First-principles data

compound  case  method  length of the newly formed H-As bond in the product [Å]
otherwise clean AlAs(001)-c(4×4)β  reaction C(CH3)3* → H* + CH2C(CH3)2(g) (β-hydride elimination; the group's β H atom goes to a surface As atom that is two bonds from its site) at the two atoms of one dimer (As-C(CH3)3 and bare As), the dimer is the middle one of its block, 1.28 nm² cell  r2SCAN+rVV10  1.51